DFT results

## Ca2CrTaO6 (C2/m, no. 12)
OFR2 results
net magnetic moment μ: 0.30 μB per atom

## Ba2SrRuSe6 (I4/m, no. 87)
DFT-r2SCAN results
electronic density of states near the Fermi level (within about 0.2 eV): 0.464 states/eV per atom
spin polarisation of the electronic states near the Fermi level: -59.93 %
max. atomic spin moment m_s: 0.979 μ_B

## MgSnSSe (P2/m, no. 10), at 9 GPa
DFT (LDA) results
theoretical VBM–CBM gap: 0.00 eV

## Ni3AgCuIn3 (Pmm2, no. 25)
TM results
electronic density of states near the Fermi level (within about 0.2 eV): 0.566 states/eV per atom

## Ca2MgPt4Ge3 (P-4m2, no. 115), -1% biaxial strain in the (110) plane
DFT-r2SCAN results
cell parameter a: 4.237 Å
c-axis lattice parameter: 10.57 Å
mass density: 9.656 g/cm3
mean distance to the closest neighbouring atom: 2.630 Å
shortest Ge–X distance (X in the first shell): 2.425 Å
maximum first-shell bond length around germanium: 2.591 Å

## KLaRu2O6 (P4/mmm)
DFT-PBEsol results
remark: doubtful
E_f: -1.83 eV/atom

## Sc2FeVO6 (R3, no. 146), -1.6% biaxial strain in the (0001) plane
DFT-r2SCAN results
volume per atom: 10.7 Å³/atom

## HSbS2 (C2/m)
DFT (LDA) results
electron effective mass: 0.35 m0

## Na2HgBr4 (Cmmm, no. 65)
HSEsol results
theoretical VBM–CBM gap: 2.89 eV

## Zr2TiCo2Si3 (Cmc21, no. 36), +2% biaxial strain in the (001) plane
r2SCAN+SOC results
electronic density of states near the Fermi level (within about 0.4 eV): 0.749 states/eV per atom

## CdZn3S2Se2 (Cmm2, no. 35), on the lattice of PbZn3S2Se2
DFT-HSE06 results
theoretical lowest direct band-gap energy E_dir: 1.795 eV
directionally averaged hole effective mass (harmonic mean): 0.401 m0

## C22H12N2O2S (P-1, no. 2), at 2 GPa
rVV10 results
maximum first-shell bond length around oxygen: 1.461 Å
relative volume change: -9.462 %